DFT results

hydrolytic cleavage of the Si-O bond in aqueous Si(CH₃)₂(OH)-OH (a cluster representing a low-k OSG dielectric), extra explicit H2O: 3, medium: pure water, mechanism: associative by r²SCAN-D4/SMD//B3LYP-D4 (remark: this method missed its lab check; the change with temperature is unreliable) -> log10 k (Eyring, per bond, k in s⁻¹, 80 °C, pure water) -6.8, log10 k (Eyring, per bond, k in s⁻¹, 160 °C, pure water) -5.0
the aqueous cleavage of the Si-O bond of SiF3-OSiH3 (a cluster model of SiO2) by F⁻, 1 further explicit water, etchant at 1 mol/L, associative path by r²SCAN-D4/SMD//B3LYP-D4 (remark: this method missed its lab check; the change with temperature is unreliable; with so few waters the barrier may be far off) -> log10 k (Eyring, per bond, k in s⁻¹, 80 °C, 1 M etchant) 2.6
OH⁻-induced Si–Si cleavage of Si(SiH₃)(OH)₂-SiH₃ in water (cluster model for Si), no explicit water beyond the model, etchant concentration 1 mol·L⁻¹, associative mechanism by LC-ωPBE-D3(BJ)/SMD//B3LYP-D4 (remark: this method missed its lab check; the change with temperature is unreliable; with so few waters the barrier may be far off) -> log10 k (Eyring, per bond, k in s⁻¹, 80 °C, 1 M etchant) 4.4
the aqueous cleavage of the Si-N bond of Si(NH2)2(OH)-N(SiH3)2 (a cluster model of silicon nitride) by water (helped by NH3), 3 further explicit waters, etchant at 1 mol/L, associative path by LC-ωPBE-D3(BJ)/SMD//B3LYP-D4 (remark: this method missed its lab check; the change with temperature is unreliable; probably overstates the barrier, as another protonated group would leave first; ωB97M-V's Si-N barriers are far below those from measured etch rates) -> log10 k (Eyring, per bond, k in s⁻¹, 80 °C, 1 M etchant) -1.6